Calculated properties

We ran PET-OMAD-S (machine-learned potential) on Bi3SbS2TeSe3 (Cm) (remark: doubtful: it includes the strain energy of another functional's geometry) and found that its mixing enthalpy with respect to Cm Bi₃SbS₂Te₄ and Cm Bi₃SbS₂Se₄ is -9.441 meV atom⁻¹.